DFT results

* bcc vanadium metal, uniaxial strain ∥ [111]: +1.5%, transverse dimensions constant: r²SCAN resistivity times mean free path, ρλ (in the basal plane) 3.602 10⁻¹⁶ Ω m², resistivity times mean free path, ρλ (along c) 3.490 10⁻¹⁶ Ω m², energy relative to the unstrained cell 2.218 meV/atom, uniaxial stress, positive in tension 3.134 GPa
* Ag in Fm-3m, +0.8% uniaxial strain along [111]: v2-sregTM resistivity times mean free path, ρλ (in the basal plane) 8.559 10⁻¹⁶ Ω m², resistivity times mean free path, ρλ (along c) 8.634 10⁻¹⁶ Ω m²
* tetragonal LaYCuZn in P4mm, at the lattice parameters of LaYAuZn: GGA-PBEsol resistivity times mean free path, ρλ (in the basal plane) 12.22 10⁻¹⁶ Ω m², resistivity times mean free path, ρλ (along c) 15.70 10⁻¹⁶ Ω m²
* Lu2ZrN3 in P-3m1: GGA-PBEsol resistivity times mean free path, ρλ (in the basal plane) 14.35 10⁻¹⁶ Ω m², resistivity times mean free path, ρλ (along c) 28.88 10⁻¹⁶ Ω m², Poisson's ratio (Hill average) 0.194, longitudinal speed of sound in a polycrystal 6.379 km/s, transverse speed of sound in a polycrystal 3.932 km/s, elastic Debye temperature 556.7 K
* tetragonal SrIrGa$_{3}$ in I4mm: GGA-PBEsol resistivity times mean free path, ρλ (in the basal plane) 10.41 10⁻¹⁶ Ω m², resistivity times mean free path, ρλ (along c) 18.44 10⁻¹⁶ Ω m², Poisson's ratio (Hill average) 0.331, longitudinal speed of sound in a polycrystal 3.760 km/s, transverse speed of sound in a polycrystal 1.891 km/s, elastic Debye temperature 232.7 K
* tetragonal Mo$_{2}$IrRh in I4/mmm: r²SCAN resistivity times mean free path, ρλ (in the basal plane) 7.090 10⁻¹⁶ Ω m², resistivity times mean free path, ρλ (along c) 8.653 10⁻¹⁶ Ω m²
* rhombohedral CoIrSi$_{4}$ in R-3m: GGA-PBEsol resistivity times mean free path, ρλ (in the basal plane) 9.301 10⁻¹⁶ Ω m², resistivity times mean free path, ρλ (along c) 19.71 10⁻¹⁶ Ω m², Poisson's ratio (Hill average) 0.386, longitudinal speed of sound in a polycrystal 5.850 km/s, transverse speed of sound in a polycrystal 2.520 km/s, elastic Debye temperature 353.2 K
* bcc barium metal, (001) biaxial strain, ε = +1.5%: GGA-PBEsol resistivity times mean free path, ρλ (in the basal plane) 22.96 10⁻¹⁶ Ω m², resistivity times mean free path, ρλ (along c) 23.84 10⁻¹⁶ Ω m², energy relative to the unstrained cell 0.994 meV/atom, mean in-plane stress, positive in tension 0.174 GPa
* trigonal Lu$_{2}$N in P-3m1, at the lattice parameters of Y$_{2}$N: GGA-PBEsol resistivity times mean free path, ρλ (in the basal plane) 12.29 10⁻¹⁶ Ω m², resistivity times mean free path, ρλ (along c) 18.63 10⁻¹⁶ Ω m²
* Ti3MoGe2 in P-3m1: GGA-PBEsol resistivity times mean free path, ρλ (in the basal plane) 15.18 10⁻¹⁶ Ω m², resistivity times mean free path, ρλ (along c) 10.37 10⁻¹⁶ Ω m², Poisson's ratio (Hill average) 0.378, longitudinal speed of sound in a polycrystal 5.634 km/s, transverse speed of sound in a polycrystal 2.493 km/s, elastic Debye temperature 339.6 K
* In in I4/mmm, -2% uniaxial strain along [001]: PBEsol+D3(BJ) resistivity times mean free path, ρλ (in the basal plane) 6.479 10⁻¹⁶ Ω m², resistivity times mean free path, ρλ (along c) 6.455 10⁻¹⁶ Ω m²
* LaCa in R-3m: SOGGA11 resistivity times mean free path, ρλ (in the basal plane) 11.47 10⁻¹⁶ Ω m², resistivity times mean free path, ρλ (along c) 13.89 10⁻¹⁶ Ω m²
* hexagonal LaIr in P6$_{3}$/mmc: GGA-PBEsol resistivity times mean free path, ρλ (in the basal plane) 26.68 10⁻¹⁶ Ω m², resistivity times mean free path, ρλ (along c) 23.01 10⁻¹⁶ Ω m²
* tetragonal ScRhPtIn in I-4m2: r²SCAN resistivity times mean free path, ρλ (in the basal plane) 48.76 10⁻¹⁶ Ω m², resistivity times mean free path, ρλ (along c) 6.514 10⁻¹⁶ Ω m²
* hexagonal PtPd$_{3}$ in P-6m2: r²SCAN resistivity times mean free path, ρλ (in the basal plane) 4.166 10⁻¹⁶ Ω m², resistivity times mean free path, ρλ (along c) 8.831 10⁻¹⁶ Ω m², energy relative to the Pm-3m structure 24.37 meV/atom
* BaPdAlGa in R3m: GGA-PBEsol resistivity times mean free path, ρλ (in the basal plane) 14.47 10⁻¹⁶ Ω m², Poisson's ratio (Hill average) 0.319, longitudinal speed of sound in a polycrystal 3.912 km/s, transverse speed of sound in a polycrystal 2.017 km/s, elastic Debye temperature 231.1 K
* tetragonal V$_{2}$MoPd in P4/mmm: r²SCAN resistivity times mean free path, ρλ (in the basal plane) 7.567 10⁻¹⁶ Ω m², resistivity times mean free path, ρλ (along c) 7.842 10⁻¹⁶ Ω m²
* CaRhZn2 in R3m, on the lattice of CaAgZn2: r²SCAN resistivity times mean free path, ρλ (in the basal plane) 11.16 10⁻¹⁶ Ω m², resistivity times mean free path, ρλ (along c) 27.11 10⁻¹⁶ Ω m²
* tetragonal W$_{4}$Rh in I4/m: GGA-PBEsol resistivity times mean free path, ρλ (in the basal plane) 8.635 10⁻¹⁶ Ω m², resistivity times mean free path, ρλ (along c) 7.591 10⁻¹⁶ Ω m², Poisson's ratio (Hill average) 0.351, longitudinal speed of sound in a polycrystal 4.958 km/s, transverse speed of sound in a polycrystal 2.377 km/s, elastic Debye temperature 319.9 K
* tetragonal NbMoSi$_{4}$ in P4/mmm: GGA-PBEsol resistivity times mean free path, ρλ (in the basal plane) 17.03 10⁻¹⁶ Ω m², resistivity times mean free path, ρλ (along c) 51.64 10⁻¹⁶ Ω m², Poisson's ratio (Hill average) 0.184, longitudinal speed of sound in a polycrystal 8.295 km/s, transverse speed of sound in a polycrystal 5.161 km/s, elastic Debye temperature 705.3 K
* rhombohedral BaSrPdZn in R3m: GGA-PBEsol resistivity times mean free path, ρλ (in the basal plane) 26.52 10⁻¹⁶ Ω m², Poisson's ratio (Hill average) 0.323, longitudinal speed of sound in a polycrystal 2.615 km/s, transverse speed of sound in a polycrystal 1.337 km/s, elastic Debye temperature 137.7 K
* Mo in Im-3m, +3% uniaxial strain along [001]: LAK resistivity times mean free path, ρλ (in the basal plane) 7.062 10⁻¹⁶ Ω m², resistivity times mean free path, ρλ (along c) 7.090 10⁻¹⁶ Ω m², energy relative to the unstrained cell 17.04 meV/atom, uniaxial stress, positive in tension 10.40 GPa
* tetragonal AuRhIn$_{2}$ in P4/mmm, at the lattice parameters of IrRhIn$_{2}$: r²SCAN resistivity times mean free path, ρλ (in the basal plane) 9.439 10⁻¹⁶ Ω m², resistivity times mean free path, ρλ (along c) 12.37 10⁻¹⁶ Ω m²
* SnZr3 in I4/mmm: GGA-PBEsol resistivity times mean free path, ρλ (in the basal plane) 11.33 10⁻¹⁶ Ω m², resistivity times mean free path, ρλ (along c) 14.88 10⁻¹⁶ Ω m²
* tetragonal Nb$_{3}$IrPt$_{2}$ in P4/mmm: GGA-PBEsol resistivity times mean free path, ρλ (in the basal plane) 6.601 10⁻¹⁶ Ω m², resistivity times mean free path, ρλ (along c) 13.94 10⁻¹⁶ Ω m², Poisson's ratio (Hill average) 0.292, longitudinal speed of sound in a polycrystal 5.344 km/s, transverse speed of sound in a polycrystal 2.895 km/s, elastic Debye temperature 383.6 K
* tetragonal PtAgCu$_{2}$ in P4mm, at the lattice parameters of NiAgCu$_{2}$: r²SCAN resistivity times mean free path, ρλ (in the basal plane) 7.954 10⁻¹⁶ Ω m², resistivity times mean free path, ρλ (along c) 10.66 10⁻¹⁶ Ω m²
* NbAl in P63/mmc: vdW-DF2 resistivity times mean free path, ρλ (in the basal plane) 8.929 10⁻¹⁶ Ω m², resistivity times mean free path, ρλ (along c) 19.30 10⁻¹⁶ Ω m²
* TiAu2Sn in P4/mmm: r²SCAN resistivity times mean free path, ρλ (in the basal plane) 13.90 10⁻¹⁶ Ω m², resistivity times mean free path, ρλ (along c) 9.477 10⁻¹⁶ Ω m²
* WRu2Cu in P4/mmm: r²SCAN resistivity times mean free path, ρλ (in the basal plane) 4.796 10⁻¹⁶ Ω m², resistivity times mean free path, ρλ (along c) 8.456 10⁻¹⁶ Ω m²
* cubic copper in Fm-3m, under uniaxial strain of -2% in the [001] direction: AM05 resistivity times mean free path, ρλ (in the basal plane) 6.475 10⁻¹⁶ Ω m², resistivity times mean free path, ρλ (along c) 6.571 10⁻¹⁶ Ω m², energy relative to the unstrained cell 0.751 meV/atom, uniaxial stress, positive in tension -1.180 GPa
* tetragonal RhNiAl$_{2}$ in P4/mmm: optB86b-vdW resistivity times mean free path, ρλ (in the basal plane) 11.96 10⁻¹⁶ Ω m², resistivity times mean free path, ρλ (along c) 10.41 10⁻¹⁶ Ω m²
* tetragonal Ba$_{4}$SnP in P4/mmm: GGA-PBEsol resistivity times mean free path, ρλ (in the basal plane) 38.73 10⁻¹⁶ Ω m², resistivity times mean free path, ρλ (along c) 37.89 10⁻¹⁶ Ω m², Poisson's ratio (Hill average) 0.327, longitudinal speed of sound in a polycrystal 2.869 km/s, transverse speed of sound in a polycrystal 1.456 km/s, elastic Debye temperature 141.0 K